DFT results

CsRbCu2F8 (I-4, no. 82) by r²SCAN => electron effective mass 1.90 m_e